CuAlS2 (copper aluminium disulphide) (Pmn21, no. 31) by PBEsol => median energy of the optical transitions 4.924 eV, energy relative to the I-42d order 91.52 meV/atom
Sn2HfS4Se2 (P-3m1, no. 164) by LDA => median energy of the optical transitions 4.219 eV